Computed values

MACE-MPA-0 (machine-learned potential) gives UCo2Si2 [Fmmm] ((001) biaxial strain, ε = +1%) a volume of 14.7 Å³/atom. EAM (force field) gives Co3Ni [P-6m2] a volume of 11.0 Å³/atom. r²SCAN gives Ti3GaN2 [P63/mmc] (at 5 GPa) a volume of 11.5 Å³/atom. optPBE-vdW gives CsPbSb [P63mc] a volume of 45.0 Å³/atom. r²SCAN predicts that BaMgCu2P2 [P-3m1] ((10-10) biaxial strain, ε = -3%) has a volume of 18.0 Å³/atom. vdW-DF3-opt1 predicts that Ta2GaC [R-3m] has a volume of 14.2 Å³/atom. LDA predicts that SrAuAs [P-6m2] ((0001) biaxial strain, ε = -2.4%) has a volume of 23.0 Å³/atom. GGA-PBEsol gives Hg4SrAs2 [R-3m] a volume of 24.4 Å³/atom.